DFT results

[r2SCAN+U] FeTaO4 (P2/c): E_f = -2.6 eV/atom
[DD-RSH-CAM with spin-orbit coupling] Rb2TlInH4 (Amm2): theoretical electronic band gap = 1.4 eV
[DFT-HSE06] RbSnClF2 (Cmc21, #36): E_f = -2.2 eV/atom
[DFT-PBE] CaIr5B4 (Fmm2, #42): magnetic moment = 0.0 μB per atom